| crystal | case | functional | remark | largest kinetic energy acquired by a recoiling Mg atom of the target [eV] | largest kinetic energy acquired by a recoiling O atom of the target [eV] |
|---|---|---|---|---|---|
| clean MgO(100) surface | one impact of a neutral 25 eV Ar atom, incident along the normal, aimed at a point 0.1 Å from the highest atom, which is O, on a line that passes 0.09 Å from O at the top and 0.10 Å from Mg 2.1 Å below the top, slab at 0 K | r2SCAN molecular dynamics | the total energy wasn't well conserved; one trajectory, not a mean | 9.20 | 6.88 |